Cd-doped wurtzite ZnO with Cd on 8.33% of cation sites, single-domain (0001) epitaxial film, -1% biaxial strain, alloy modeled by one Zn44Cd4O48 SQS; r2SCAN (remark: not checked against measurements); elastic stiffness C11: 202 GPa; elastic stiffness C12: 129 GPa; elastic stiffness C13: 116 GPa; elastic stiffness C33: 228 GPa; elastic stiffness C44: 33 GPa
Pca2₁ HfO2 with 3.12% Y on cation sites and 1.56% H on anion sites, zero stress, single Hf31YO63H SQS, single domain, axis 1 ∥ long axis, axis 3 ∥ P (fluorite reference); r2SCAN (remark: not checked against measurements); elastic stiffness C11: 380 GPa; elastic stiffness C22: 410 GPa; elastic stiffness C33: 404 GPa; elastic stiffness C23: 132 GPa; elastic stiffness C13: 110 GPa; elastic stiffness C12: 146 GPa
polar orthorhombic (Pca21) HfO2 with Ca on 6.25% of the cation sites and Ta on 12.5% of the cation sites, stress-free, one quasi-random Hf26Ta4Ca2O64 cell, single domain, axis 1 the long one and 3 along the polarization as counted from fluorite; HSE06 (remark: not checked against measurements); elastic stiffness C11: 322 GPa; elastic stiffness C22: 402 GPa; elastic stiffness C33: 399 GPa; elastic stiffness C23: 130 GPa; elastic stiffness C13: 96 GPa; elastic stiffness C12: 124 GPa
cation-codoped polar orthorhombic HfO2 containing Sc (6.25% of cation sites) and V (6.25% of cation sites), zero stress, single Hf28Sc2V2O64 SQS, single domain, axis 1 ∥ long axis, axis 3 ∥ P (fluorite reference); PBEsol (remark: not checked against measurements); elastic stiffness C11: 292 GPa; elastic stiffness C22: 355 GPa; elastic stiffness C33: 353 GPa; elastic stiffness C23: 109 GPa; elastic stiffness C13: 77 GPa; elastic stiffness C12: 104 GPa
vacancy-compensated Sc-doped Pca2₁ ZrO2, Sc on 12.5% of cation sites and vacancies on 3.12% of O sites, (001)-oriented film, ε = 0% (biaxial), one Zr28Sc4O62 special quasirandom structure, monodomain, x1 along the long cell axis, x3 along P referenced to fluorite; LDA (remark: not checked against measurements; the polar phase is strongly distorted); elastic stiffness C11: 309 GPa; elastic stiffness C22: 418 GPa; elastic stiffness C33: 420 GPa; elastic stiffness C23: 145 GPa; elastic stiffness C13: 108 GPa; elastic stiffness C12: 146 GPa
vacancy-compensated Tm-doped Pca2₁ HfO2, Tm on 6.25% of cation sites and vacancies on 1.56% of O sites, zero stress, single Hf30Tm2O63 SQS, single domain, axis 1 ∥ long axis, axis 3 ∥ P (fluorite reference); HSE06 (remark: not checked against measurements); elastic stiffness C11: 362 GPa; elastic stiffness C22: 404 GPa; elastic stiffness C33: 403 GPa; elastic stiffness C23: 130 GPa; elastic stiffness C13: 107 GPa; elastic stiffness C12: 141 GPa